GaSr5Ge2 (I4/mcm)
functional: r2SCAN meta-GGA
nearest-neighbour Ge–Ge distance: 2.61 Å
closest Sr–Ge contact distance: 3.29 Å
closest Sr–Ga contact distance: 3.53 Å

Hg4Mg2PuCe (R-3m)
functional: r2SCAN meta-GGA
mean atoms-in-molecules (AIM) charge on Ce: 1.43 e
mean atoms-in-molecules (AIM) charge on Pu: 1.27 e
mean atoms-in-molecules (AIM) charge on Mg: 1.44 e
mean atoms-in-molecules (AIM) charge on Hg: -1.40 e

ZnTeO3 (Pbca)
functional: r2SCAN meta-GGA
energy separation between the two highest valence bands: 0.00 eV

SnCaTeO6 (P312)
functional: r2SCAN meta-GGA
C11: 253 GPa
C12: 118 GPa
C13: 55.8 GPa
C33: 112 GPa
C44: 46.1 GPa
C15: -10.3 GPa

Ba4PbO5 (I4)
functional: r2SCAN meta-GGA
energy separation between the two highest valence bands: 0.62 eV

Mg11La3 (Immm)
functional: r2SCAN meta-GGA
DOS at the Fermi level: 0.62 per eV per atom

C22H20CdN6O10 (P-1)
functional: r²SCAN+rVV10
mean atoms-in-molecules (AIM) charge on Cd: 1.37 e
mean atoms-in-molecules (AIM) charge on C: 0.59 e
mean atoms-in-molecules (AIM) charge on O: -1.25 e
mean atoms-in-molecules (AIM) charge on N: -1.33 e
mean atoms-in-molecules (AIM) charge on H: 0.31 e

CoFe3V2P6O24 (P1)
functional: r²SCAN+U
hull distance: 69 meV per atom
density: 3.51 g/cm3

Zn4Rh3Mg (P4/mmm)
functional: r2SCAN meta-GGA
Im ε_inter at ħω = 3 eV: 8.5
Im ε_inter at ħω = 5 eV: 8.5

PtNiTi2 (Pmmn)
functional: r2SCAN meta-GGA
bulk modulus B: 177 GPa

Pt4Pd2Ta (C2/m)
functional: r2SCAN meta-GGA
formation enthalpy: -0.43 eV/atom

GaNaSeS (Cc)
functional: r²SCAN+rVV10 shifted to the HSE06 gap
long-wavelength refractive index: 2.22
optical dielectric constant: 4.92
optical constant n at 589 nm: 2.33
long-wavelength refractive-index anisotropy: 0.127
birefringence at 589 nm: 0.137
ν_d: 15